First-principles data

We ran PBE on the (0001) facet of α-cobalt (film 18.1 angstroms in thickness) and found that its N(E) within ~0.2 eV of E_F is 0.892 states/eV per atom, its spin polarization near the Fermi level is -66.30 % and its maximum spin magnetic moment on a single atom is 1.737 Bohr magnetons.
We ran revTPSS on the (100) facet of marcasite-type ruthenium diantimonide (film 12.0 angstroms in thickness) (remark: doubtful: it includes the strain energy of another functional's geometry) and found that its surface energy is 1.9 J/m2.
We ran PBEsol on C substituting for N (site 4 of 8) in Si3Ge3N8 [Cc] (1 in 16) and found that its unit cell dimension a is 8.065 Å, its unit-cell edge length b is 14.01 Å, its lattice constant c is 5.727 Å, its average distance from the dopant site to its 3 nearest neighbors is 1.847 Å and its per-atom volume change ΔV/V_0 is 1.081 %.
When a neutral B interstitial in AgSnSe2 [R-3m] (28-atom cell) is calculated with PBE, the maximum host-atom displacement is 0.926 Å.